Computed values

According to LDA, the neutral v_{Bi} defect in Ga2Sn2Bi in I4/mmm (25 atoms per supercell, pure elements as reference) (remark: doubtful: it includes the strain energy of another functional's geometry) has an E_form of 0.42 eV.

At the GGA-PBEsol level, the neutral Zn_{Al} defect in Mg3ZnAl3Ge2 in P31m (27-site supercell) shows an electronic DOS in a window of about ±0.4 eV centered on the Fermi energy of 0.283 states/eV per atom.

According to r²SCAN, TiCoP in Pnma has an E_f of -1.15 eV per atom.

At the DD-r2SCANH level, the Ag_{Mg} defect in BaMgBiF in P4/nmm (1/8 substitution) (remark: doubtful) shows a net spin magnetic moment per cell of 1 μB.

According to GGA-PBEsol, W4RuIr3 in Fmm2 has an electronic DOS in a window of about ±0.4 eV centered on the Fermi energy of 0.746 states/eV per atom and a ΔH_mix relative to WIr (Pmma) and WRu (Pmma) of -6.296 meV per atom.

At the HSE level, Mn2AlSi in P4/mmm shows a calculated electronic band gap of 0.00 eV.

At the r2SCAN-L level, Ni6InSn in P-6m2 shows an electronic DOS in a window of about ±0.4 eV centered on the Fermi energy of 1.091 states/eV per atom.

According to HSEsol+SOC, a Zr2CuZn6(10-10) slab in P-3m1 (slab thickness = 9.3 Å) has an electron work function of 3.87 eV.

According to r2SCAN+rVV10, C substituting for P (site 1 of 2) in Al2PAs in R3 (1 in 8) has a substitution energy of 2.48 eV.

At the r²SCAN level, the neutral Co_{Ti} defect (site 1 of 3) in Ti5Co6Ni in C2/m (24-site supercell) shows an electronic DOS in a window of about ±0.4 eV centered on the Fermi energy of 0.653 states/eV per atom, a spin polarization near the Fermi level of -1.53 %, a net spin magnetic moment per cell of 10.6 μB and a maximum local spin moment of 2.070 μB.

At the rMS-RPBEl level, ordered In0.875Ga0.125Se in R3m shows an orientationally averaged effective hole mass (harmonic average) of 0.262 m0.

At the r2SCAN+rVV10 level, P substituting for O (site 4 of 4) in K2ZnSi2O6 in C2221 (1 in 24) shows a net spin magnetic moment per cell of 1 μB and a maximum local spin moment of 0.410 μB.

According to HSE06+D3, a sheet of CuF3 in C2/m (1 layer) has a cleavage energy Ecl of 0.16 J/m^2.

According to r²SCAN, LaYSn2 in Pm has an electronic DOS in a window of about ±0.4 eV centered on the Fermi energy of 0.625 states/eV per atom, a VRH shear modulus G of 33.23 GPa, an isotropic Young's modulus in the Voigt–Reuss–Hill (VRH) scheme of 84.91 GPa, a ΔH_mix relative to LaSn (Cmcm) and YSn (Cmcm) of 26.20 meV per atom, an isotropic Poisson ratio (VRH) of 0.278 and a polycrystalline P-wave velocity of 4.096 km s⁻¹.

According to GGA-PBEsol, a (11-20) film of BaAuGa2 (≈9-Å-thick layer, indices in the ordered crystal's lattice basis) has an electronic DOS in a window of about ±0.2 eV centered on the Fermi energy of 0.534 states/eV per atom.

According to GGA-PBEsol, the (110) surface of Ta3Mo4Cr in P4/mmm (4.5 Å film) has a surface energy σ of 2.97 J/m^2.

According to SCAN+rVV10, a PdAg2(001) slab in I4/mmm (slab thickness = 11.8 Å) has an electronic DOS in a window of about ±0.2 eV centered on the Fermi energy of 0.353 states/eV per atom.

According to GGA-PBEsol, the neutral Mo_{W} defect (site 3 of 3) in TaW6Mo in P4/mmm (32 atoms per supercell, pure elements as reference) has an E_form of -0.03 eV.

According to PET-OMAD-S (machine-learned potential), the (11-20) surface of MgHg3SeTe3 in R3m (9.1 Å film) has a surface energy σ of 0.19 J/m^2.

According to HSE, a (11-20) film of Co3Cu (approximately 7 Å thick, {110} in cubic notation) has an electronic DOS in a window of about ±0.2 eV centered on the Fermi energy of 0.215 states/eV per atom, a spin polarization near the Fermi level of 24.99 % and a maximum local spin moment of 2.244 μB.

At the MS0 level, a HfVGe(001) slab in P4/nmm (slab thickness = 7.2 Å) shows an electronic DOS in a window of about ±0.2 eV centered on the Fermi energy of 1.418 states/eV per atom.

According to AM05, K2NiCl4 in I4/mmm has an electronic DOS in a window of about ±0.2 eV centered on the Fermi energy of 0.303 states/eV per atom, a spin polarization near the Fermi level of 18.48 % and a maximum local spin moment of 0.524 μB.

According to HSE, CuAlTe2 in I-42d has a calculated widest band gap in the vicinity of the Fermi level of 2.180 eV and a calculated occupied-unoccupied gap of 2.180 eV. Experiment gives CuAlTe2 (I-42d) a band gap of 2.06 eV (approximate).

At the r²SCAN level, Cd2Hg2Se3Te in R3m shows a lattice constant a of 4.438 Å and a c lattice constant of 43.34 Å.